First-principles data

Task: estimate the ωB97M-V//ωB97X-D3(BJ) result for gaseous GeH2(OMe2) (name: (dimethyl ether)dihydridogermanium).
Answer: Ge 4p share of the extra electron's orbital in the fragmented anion 99 % and root-mean-square radius of the extra electron's orbital in the fragmented anion 2.0 Å